| formula | symmetry | system | theory | remark | result |
|---|---|---|---|---|---|
| α-quartz SiO2 | P3221 | B on the Si site next to Mg on the Si site (B_Si–Mg_Si), charge 0, spin 1/2, about C1 symmetry, nucleus: O with 1 O at 1.33 Å and 1 Si at 1.72 Å, 1.33 Å from the atom with the most spin | DD-PBE0 on HSE06 geometries | - | ¹⁷O isotropic hyperfine coupling constant -42.6 MHz; anisotropic part b of the ¹⁷O hyperfine interaction (A∥ = a_iso + 2b) -58.6 MHz; eQV_zz/h at the ¹⁷O nucleus -14.3 MHz; local spin population from Voronoi analysis 0.301 electrons |
| amorphous TiO2 (4.1 OH/nm²) after the reaction Ru(dmbd)(CO)3 → Ru(dmbd)(CO)2* + CO | - | reaction Ru(dmbd)(CO)2* + H2 → RuH(CO)2(dmbd·H)* (and then RuC8H12O2 leaves to the gas), 1.46 nm² cell, gas at 10 Pa | transition-state theory on optB88-vdW//r²SCAN+rVV10 | not checked against measurements; a lower path may exist; an upper limit; one patch of a glass that a learned potential made; the saddle may be that of another motion | base-10 logarithm of the per-site net rate in s⁻¹ at 150 °C, assuming no competing reactions -1.5; base-10 logarithm of the per-site net rate in s⁻¹ at 250 °C, assuming no competing reactions -0.1; base-10 logarithm of the per-site net rate in s⁻¹ at 350 °C, assuming no competing reactions 0.8; base-10 logarithm of the per-site net rate in s⁻¹ at 450 °C, assuming no competing reactions 1.5 |
| baddeleyite-type HfO2 | - | Si on the Hf site next to Sn on the Hf site (Si_Hf–Sn_Hf), charge -2, C1 symmetry, local vibrational mode: the highest of 3, mainly a stretch of O-Si | r2SCAN meta-GGA | the structure may be metastable in r2SCAN | modal KE fraction (O neighbour, 1.63 Å from defect Si) 0.72; fraction of the mode's kinetic energy localized on the defect's Si atom 0.16; modal KE fraction (O neighbour, 1.65 Å from defect Si) 0.06 |
| isolated neutral F–V diatomic system | - | lowest electronic state found, spin-unrestricted | scalar-relativistic r²SCAN | spin-contaminated, so the true ground state's may differ | N_α − N_β at R = 0.5 Å 0.00 |
| gas-phase reaction InMe3 + H2O → InMe2(OH) + CH4 | - | - | ωB97M(2)//PBE0-D3(BJ) | not checked against measurements; the barrier from the reactants' complex may be much higher | one-step enthalpic barrier at 298 K, measured from the isolated reactants 41.0 kJ/mol |
| polar orthorhombic (Pca21) Hf0.5Zr0.5O2 with Ga on 12.5% of the cation sites and compensating vacancies on 3.12% of the O sites | - | (001) film at -2% biaxial strain, one quasi-random Hf14Zr14Ga4O62 cell, single domain, axis 1 the long one and 3 along the polarization as counted from fluorite | r²SCAN+rVV10 | - | frozen-ion piezoelectric stress coefficient e33 0.49 C/m²; relaxed-ion minus clamped-ion piezoelectric constant e33 -1.53 C/m²; clamped-ion elastic stiffness constant c33 457 GPa |
| a-Al2O3 slab with 7.2 surface OH per nm² | - | reaction SiMe3(OMe) → SiMe3* + OMe* (SiMe3(OMe) = methoxytrimethylsilane), 1.11 nm² cell, gas at 10 Pa | transition-state theory on rev-vdW-DF2//r²SCAN+rVV10 | this method missed its lab check on sticking probabilities; one patch of a glass that a learned potential made; the product can fall back, so it assumes a further step that takes 1 s; the product is barely a minimum; the slab has a lower form; with estimated vibrations | base-10 logarithm of the per-site net rate in s⁻¹ at 150 °C, assuming no competing reactions -16.4; base-10 logarithm of the per-site net rate in s⁻¹ at 250 °C, assuming no competing reactions -16.2; base-10 logarithm of the per-site net rate in s⁻¹ at 350 °C, assuming no competing reactions -16.1; base-10 logarithm of the per-site net rate in s⁻¹ at 450 °C, assuming no competing reactions -15.9 |
| aqueous conversion of [WO2(H3SiO4)2(H2O)2] (distorted octahedral, singlet, ligand bound by 2 O, protonated at O ×6) to [WO(H3SiO4)2(OH)2(H2O)] (octahedral, singlet, ligand bound by 2 O, protonated at O ×6) | - | balanced by liquid water; ligand, in any protonation state: silicate | r²SCAN-D4/SMD//B3LYP-D4 with no outer waters | not checked against measurements | ΔG° at 25 °C -2.2 kJ/mol |
| baddeleyite (ZrO2) | - | S on the O site (S_O), on the O site with 3 Zr neighbours at a mean 2.09 Å, net spin 1 μB at charge +5 and 0 μB at charge +4, in a metastable form at charge +4 | HSE06 hybrid DFT | it has rearranged away from the named sites; one charge is never the lowest (negative U); an unsure charge correction; such values missed their lab check | full width at half maximum of the emission band at 0 K for electron capture at charge +5 0.57 eV |
| amorphous In-Ga-Zn oxide (In:Ga:Zn = 2:1:1) | - | O atom (bonded to 1 In, 1 Ga and 1 Zn; 3.01 Å from the defect) at an O vacancy (charge +2; the missing O was bonded to 2 In and 2 Ga; nearest metals In at 2.2 Å, In at 2.5 Å, Ga at 2.5 Å, Ga at 2.6 Å and In at 3.0 Å) | HSE06 on r²SCAN geometries | such values missed their lab check; a learned potential made the glass; includes a lasting rearrangement of the glass | electric quadrupole coupling constant C_Q of the O-17 nucleus -4.57 MHz |
| Li2AgSn2 | I41/amd | r2SCAN structure | r²SCAN + SOC | - | G/A (ballistic) across (001) 0.252 ×10¹⁵ S/m²; G/A (ballistic) across (100) 0.353 ×10¹⁵ S/m²; G/A (ballistic) across (110) 0.339 ×10¹⁵ S/m²; G/A (ballistic) across (101) 0.353 ×10¹⁵ S/m²; G/A (ballistic) across (111) 0.339 ×10¹⁵ S/m² |
| Si(100)-(2×1) with 0.5 ML OH and 0.5 ML H (one of each on every dimer, OH all on one side of the row) | - | band of the Hf-O stretch of O bonded to Hf and Si (mixed with the motion of the slab's own bonds; Si-O stretch of O bonded to Hf and Si; one mode per cell) at the reacting site after the step O-H* + HfCl4 → O-HfCl3* + HCl, 1.2 nm² cell | DFT (PBEsol) | not checked against measurements; the product may have lower forms; less sure, as it couples to atoms that were held; rough, from few k-points | IR intensity per cell summed over both in-plane directions 29 km/mol |
| gaseous BH(OMe)⁺ | - | singlet, cation of: hydrido(methoxo)boron | ωB97X-D3(BJ) | - | charge on the B atom from Hirshfeld population analysis (HPA) 0.59 e; Hirshfeld charge q of the H atom bonded only to the central B 0.09 e; Hirshfeld partial charge on the methoxido ligand 0.32 e |
| perovskite SrTiO3:Y,Al (3 Y_Sr + 3 Al_Ti per 8 f.u.) | - | one quasi-random cell, stress-free, space group P1, pseudocubic axes a ≤ b ≤ c | DFT-LDA | the same calculation in r2SCAN+rVV10 missed its lab check; the cell is polar, so this may be a frozen ferroelectric's response; omits the quantum motion that keeps real SrTiO3 non-polar | polar soft-mode frequency ω_SM along a 97 1/cm; soft TO mode frequency for E ∥ b 57 1/cm; soft-mode wavenumber along c 207 1/cm; Δε_soft/ε_ion along a 0.15; soft-mode dielectric strength normalised to the sum over all polar phonons (E ∥ b) 0.30; proportion of the ionic dielectric response along c arising from the soft phonon 0.14 |
| TiI3* → TiI2* + I* on N/Ti-terminated TiN(100) | - | - | harmonic transition-state theory on optB88-vdW//rev-vdW-DF2 | the same calculation in rev-vdW-DF2 missed its lab check on barriers; the saddle has no imaginary mode on a rigid slab | log10 of the forward rate constant in s⁻¹ at 200 °C 6.5; log10 of the forward rate constant in s⁻¹ at 300 °C 7.6; log10 of the forward rate constant in s⁻¹ at 400 °C 8.3; log10 of the reverse rate constant in s⁻¹ at 300 °C, per site at unit coverages 10.9 |
| O-vacancy defect near the interface of an amorphous SiO2 film on amorphous InGaZnO4 (model #2) | - | 2.1 Å into the amorphous InGaZnO4 from interface 2, total charge 0, reaction: the O vacancy + H2 → 2 H on its cations | r2SCAN meta-GGA | one path at one site in one model; the H2 is bound to the site; not checked against measurements | reverse reaction barrier 1.10 eV |
| I⁻ production by DEA to gas-phase MoCl4I with MoCl4 as the neutral fragment | - | - | CCSD(T)//ωB97X-D3(BJ) | not checked against measurements; some of this molecule's thresholds have a large triples correction | thermodynamic threshold (T = 0 K) -2.30 eV |
| a-In–Ga–Zn–O with cation ratio In:Ga:Zn = 10:1:1 | - | O atom (bonded to 3 In and 1 Zn at 2.01 to 2.43 Å), defect-free, quenched sample 4 | r2SCAN meta-GGA | such values missed their lab check; a learned potential made the glass | electric quadrupole coupling constant C_Q of the O-17 nucleus 1.97 MHz; η_Q 0.68 |
| ligand exchange between ScCl3 and SiH3N(CH3)2 to give Sc(N(CH3)2)Cl2 and SiH3Cl in the gas phase | - | - | collision-limit rate theory on PBE0-D3(BJ)//ωB97X-D3(BJ) | not checked against measurements; no saddle was found, and the real rate may be far lower; the pair may be trapped as a complex | upper bound on log10 k_HPL at 100 °C (k in cm³/molecule/s) -14.9; upper bound on log10 k_HPL at 200 °C (k in cm³/molecule/s) -13.8; upper bound on log10 k_HPL at 300 °C (k in cm³/molecule/s) -13.1; upper bound on log10 k_HPL at 400 °C (k in cm³/molecule/s) -12.6 |
| a-In–Ga–Zn–O with cation ratio In:Ga:Zn = 1:1:2 | - | O atom (bonded to 2 In and 1 Ga; 3.21 Å from the defect) at an O vacancy holding one H (charge -1; as H on metal; the missing O was bonded to 2 In and 2 Zn; nearest metals In at 1.7 Å, Zn at 1.9 Å, Zn at 2.0 Å, Zn at 2.6 Å and Zn at 3.3 Å) | HSE06 on r²SCAN geometries | such values missed their lab check; a learned potential made the glass; it may ionize in a larger cell; metals trap two of the electrons, and in HSE06 such forms are almost never as stable as charge +1; includes a lasting rearrangement of the glass | electric quadrupole coupling constant C_Q of the O-17 nucleus 3.37 MHz |
| the aqueous cleavage of the Ge-Si bond of Ge(SiH3)2(OH)-SiH3 (a cluster model of SiGe) by OH⁻ | - | 3 further explicit waters, etchant at 1 mol/L, direct path with no adduct | LC-ωPBE-D3(BJ)/SMD//B3LYP-D4 | this method missed its lab check; the change with temperature is unreliable; ωB97M-V's barriers for Ge and SiGe are far above those from measured etch rates | base-10 logarithm of the per-bond Eyring rate in s⁻¹ at 80 °C and an etchant concentration of 1 mol L⁻¹ -4.3 |
| wurtzite Al0.67Sc0.33N alloyed with La at 8.33% of the cation sites | - | (0001) film at -3% biaxial strain, one quasi-random Al28Sc16La4N48 cell | DFT-LDA | the same calculation in r2SCAN+rVV10 missed its lab check | piezoelectric coupling coefficient k_t^2 10.8 % |
| the reaction CHCHCCHC* + O* → CCHCCHC* + OH* on Rh(111) | - | - | harmonic transition-state theory on optB88-vdW//rev-vdW-DF2 | the same calculation in rev-vdW-DF2 missed its lab check on barriers | log10 k_fwd (s⁻¹ per site, unit coverages) at 200 °C -3.9; log10 k_fwd (s⁻¹ per site, unit coverages) at 300 °C -0.9; log10 k_fwd (s⁻¹ per site, unit coverages) at 400 °C 1.2; log10 of the reverse rate constant in s⁻¹ at 300 °C, per site at unit coverages 3.9 |
| polar Pca2_1 Hf0.5Zr0.5O2(001) slab between the (110) faces of two molybdenum electrodes shorted together | - | 8 cation planes thick, ordered alloy, bcc Mo strained to fit the film, abrupt single-domain model, polarization counted from cubic fluorite, with 1/6 O added for each outermost cation at its top interface, polarized away from the top interface | LDA on r²SCAN+rVV10 geometries | the same calculation in HSE06 missed its lab check | electron Schottky barrier height with polarization pointing away from the interface 1.17 eV; n-type Schottky barrier with polarisation pointing towards the interface 1.24 eV; Φ_p (P pointing away from the interface) 2.81 eV; Φ_p (P pointing toward the interface) 2.74 eV |